Calculated properties

PdNi2InSb [P3m1, No. 156], at 2.5 GPa by r²SCAN (remark: without LO-TO splitting) -> highest Γ-point phonon frequency 279 cm⁻¹
Y6In2GaP3 [C2/m, No. 12], +1% biaxial strain in the (010) plane, other dimensions held by r²SCAN (remark: without LO-TO splitting) -> highest Γ-point phonon frequency 302 cm⁻¹
CSi3 [P-3m1, No. 164] by PET-OMAD-S (machine-learned potential) (remark: without LO-TO splitting) -> highest Γ-point phonon frequency 734 cm⁻¹
ZrAuGa2 [P4/mmm, No. 123] by GGA-PBEsol (remark: without LO-TO splitting) -> highest Γ-point phonon frequency 227 cm⁻¹
Cu2SiSe3 [Imm2, No. 44] by HSEsol (remark: without LO-TO splitting) -> highest Γ-point phonon frequency 459 cm⁻¹
Co2AlGe2 [P-3m1, No. 164], +2% biaxial strain in the (0001) plane by r²SCAN (remark: without LO-TO splitting) -> highest Γ-point phonon frequency 333 cm⁻¹
baddeleyite-type NbNO [P21/c], +1.5% biaxial strain in the (010) plane by r²SCAN (remark: without LO-TO splitting) -> highest Γ-point phonon frequency 802 cm⁻¹
Mg2ZnHgS4 [P-42m, No. 111] by GGA-PBEsol (remark: without LO-TO splitting) -> highest Γ-point phonon frequency 350 cm⁻¹